Calculated properties

formula	space group	method	result
BaSrSnO4	I4mm	HSE06 hybrid DFT	calculated band gap 4.51 eV
ZrGe	Cmcm	r2SCAN meta-GGA	net magnetic moment 0.00 μB per atom